Simulation summary

Compound  Space group  Functional  Result
CaWB3  P2_1/m  r2SCAN meta-GGA  mean imaginary part of the interband dielectric function from 800 to 2500 nm 28
Cs3Ag2SrBr9  P-3m1  r2SCAN+rVV10  unscreened Drude plasma frequency ħω_p 0.97 eV; lowest principal unscreened plasma frequency 0.66 eV; lowest plasmon energy 1.39 eV; width Δ(ħω) of the transparency band above the plasmon 0.00 eV; solar absorptance αs (opaque) 77 %; luminous transmittance of a 10 nm thick film 93 %
MgPdAgGe  F-43m  r2SCAN meta-GGA  real permittivity ε′ at 633 nm 5.9; imaginary permittivity ε″ at 633 nm 15
Y2Pt4AuGe3  P-4m2  r2SCAN meta-GGA  intraband plasma frequency 3.98 eV; √⟨v_F²⟩ 4.46 ×10⁵ m/s; ρ0λ product 15.4 ×10⁻¹⁶ Ω m²; minimum unscreened plasma frequency 2.92 eV; largest principal plasma frequency 4.41 eV; resistivity × MFP along the best axis 12.5 ×10⁻¹⁶ Ω m²